Crystal & Space group & System & Theory & Remark & d_min(Zr–Zr) [angstrom] & d_min(Zr–Al) [angstrom] & d_min(Al–Al) [angstrom] \\
\hline
ZrAl3 & No. 221 & site-exchange disorder, degree of long-range order η = 0.00, 1 for perfect order, 0 for a random alloy & DFT (PBEsol) & the lattice partly rebuilt itself on relaxing; a cell changed shape, which a film might not allow & 2.88 & 2.68 & 2.53 \\